Computed values

## the reaction MoO2Cl2* + SiCl3* → MoO2Cl* + SiCl4* on Si-terminated tetragonal MoSi2(112)
optB88-vdW//rev-vdW-DF2 results
remark: the same calculation in rev-vdW-DF2 missed its lab check; further bonds break past the saddle
barrier height from the separately adsorbed reactants: 1.60 eV

## GaHI⁺ → I⁺ + GaH in the gas phase
ωB97M-V//ωB97X-D3(BJ) results
remark: not checked against measurements
dissociation energy D_0: 4.72 eV

## amorphous Ta2O5 surface bearing 4.7 OH groups per nm², reaction [C2H5O]* + Ru(EtCp)2 → EtCp* + [C2H5O]Ru(EtCp) (Ru(EtCp)2 = bis(ethylcyclopentadienyl)ruthenium) at a full inhibitor layer of ethanol (bound by EtOH + OH* → C2H5O* + H2O; 4.7 per nm²), in-plane cell area 1.27 nm², pressure of the gas 10 Pa
transition-state theory on ωB97M-V//r2SCAN+rVV10 results
remark: not checked against measurements; from a constrained structure, not a true saddle; one patch of a glass that a learned potential made; the products lie above the transition state; the slab has a lower form; with estimated vibrations
Arrhenius activation energy at 250 °C, relative to the adsorbed state: 2.70 eV
log10 of the rate constant from the adsorbed state in s⁻¹ at 250 °C: -14.0
log10 of the reaction probability per impingement at T = 250 °C: -26.5

## amorphous HfO2 with a surface F density of 6.7 nm⁻², reaction F* + aniline → NHPh* + HF, in-plane cell area 1.19 nm², pressure of the gas 10 Pa
transition-state theory on optB88-vdW//r2SCAN+rVV10 results
remark: r2SCAN+rVV10 missed its lab check on sticking probabilities; one patch of a glass that a learned potential made; the slab has a lower form
log10 of the reverse rate constant in s⁻¹ at 250 °C: 6.2
log10 of the reaction probability per impingement at T = 250 °C: -13.2